Compound & System & Theory & Bond length C-Ge (at the defect) [Å] \\
\hline
beta-gallium(III) oxide & C$_\text{O}$–Ge$_\text{Ga}$ center, charge -1, at a 4-fold site of O and a 4-fold site of Ga, Cs symmetry & HSE06 at r2SCAN's lattice & 1.817 \\